compound & space group & case & theory & remark & result & experimental value \\
\hline
AgZnGa2 & Cmcm & - & r2SCAN meta-GGA & - & formation energy 0.11 eV/atom & - \\
SnPt2SSe5 & P3m1 & (0001)-plane biaxial strain: +2% & LDA+SOC & - & density of states within about 0.2 eV of the Fermi level 0.168 states/eV per atom & - \\
Ga2Al4P5As & P3m1 & (0001) in-plane biaxial strain of -4.5%, no out-of-plane cell relaxation & HSE06 hybrid DFT & - & mean distance to the nearest neighbour 2.302 Å; shortest distance from Al to its first shell of neighbours 2.297 Å; longest distance from Al to its first shell of neighbours 2.339 Å & - \\
ScTi4Ga5 & P4/mmm & - & DFT (PBEsol) & - & volume 15.6 Å³/atom & - \\
FeNi & R-3m & - & r2SCAN meta-GGA & doubtful: it includes the strain energy of another functional's geometry & energy relative to the CsCl type structure -33.98 meV/atom & - \\
TaRh3Co3Al & Amm2 & [001], [010] shear strain component = +1.5% & AM05 & - & density of states within about 0.2 eV of the Fermi level 0.995 states/eV per atom & - \\
Mn2Co2PtNi3 & C2/m & - & HSE06 hybrid DFT & not the ground state & density of states within about 0.4 eV of the Fermi level 0.331 states/eV per atom; largest spin moment on one atom 4.047 μB & - \\
Fe5Pd6Ge & Immm & - & r2SCAN meta-GGA & - & magnetic moment 1.44 μB/atom & - \\
ZrPt2Se6 & C2/m & - & HSE06+D3(BJ) & doubtful: it includes the strain energy of another functional's geometry & formation energy -0.75 eV/atom & - \\
BaSiOSe2 & P212121 & - & DFT (PBEsol) & - & bulk modulus 30 GPa & - \\
LuGa2Al2 & I4/mmm & (001)-plane biaxial strain: +2% & CHGNet 0.3.0 (machine-learned potential) & - & energy relative to the unstrained cell 2.592 meV/atom; mean in-plane stress, positive in tension 1.137 GPa & - \\
Cu2InBSe4 & Fmm2 & - & r2SCAN meta-GGA & doubtful: the gap is so narrow that the bands may be crossed or inverted & theoretical band gap 0.14 eV & - \\
Pd3In & Pm-3m & (110)-plane biaxial strain: +3.6% & PET-OMAD-S (machine-learned potential) & - & energy relative to the unstrained cell 28.06 meV/atom; mean in-plane stress, positive in tension 7.824 GPa & - \\
Co2NiGa & P4/mmm & - & DFT-LDA & without LO-TO splitting & highest zone-center phonon 297 cm-1 & - \\
IrPd5Ni6 & Pmm2 & - & MACE-MPA-0 (machine-learned potential) & - & formation energy 0.06 eV/atom & - \\
rutile WO2 & - & - & r2SCAN meta-GGA & - & lattice constant a 4.979 Å; lattice constant c 2.686 Å; density 10.77 g/cm³; mean distance to the nearest neighbour 1.970 Å; shortest distance from W to its first shell of neighbours 1.970 Å; longest distance from W to its first shell of neighbours 2.052 Å & WO2 (MoO2 type, monoclinic, P21/c): density = 10.82 g/cm³ (X-ray) \\
C14H8Se2 & P21/c & (100) in-plane biaxial strain of +2%, no out-of-plane cell relaxation & r2SCAN+D3(BJ) & - & electron effective mass 2.24 m_e & - \\
MnFeCo3Pd3 & P4mm & cell parameters taken from MnFeCo3Ni3 & SCAN & - & magnetic moment 1.49 μB/atom & - \\
GaAl5P4As2 & Cm & (001)-plane biaxial strain: -1% & PET-OMAD-S+D3(BJ) (machine-learned potential) & - & energy relative to the unstrained cell 1.733 meV/atom; mean in-plane stress, positive in tension -1.375 GPa & - \\
NaScS2 & P63/mmc & - & DFT (PBEsol) & - & volume 19.8 Å³/atom & - \\
Cu3AgO4 & Fmmm & - & r2SCAN meta-GGA & - & lattice constant a 5.701 Å; lattice constant b 6.387 Å; lattice constant c 10.26 Å; density 6.443 g/cm³; mean distance to the nearest neighbour 1.945 Å & - \\
ScCu7O12 & Im-3 & cell parameters taken from YCu7O12 & r2SCAN meta-GGA & - & mean distance to the nearest neighbour 1.919 Å; mean distance from the Sc site to its 12 nearest neighbours 2.506 Å & - \\
FeS6F2 & P-1 & (001)-layered antiferromagnetic order & rev-vdW-DF2 & - & largest spin moment on one atom 3.501 μB; energy relative to the ferromagnetic start -1.35 meV per Fe atom & - \\
wurtzite ZnPo & - & - & HSE06 hybrid DFT & - & electron effective mass 0.03 m_e & - \\